Simulation summary

CFO adsorbed on the Rh (211) facet
functional: rev-vdW-DF2
closest O(ads)–Rh(surf) contact: 2.15 angstrom
closest C(ads)–Rh(surf) contact: 1.95 angstrom
internal O-C bond length of the adsorbate: 1.24 angstrom
internal C-F bond length of the adsorbate: 1.35 angstrom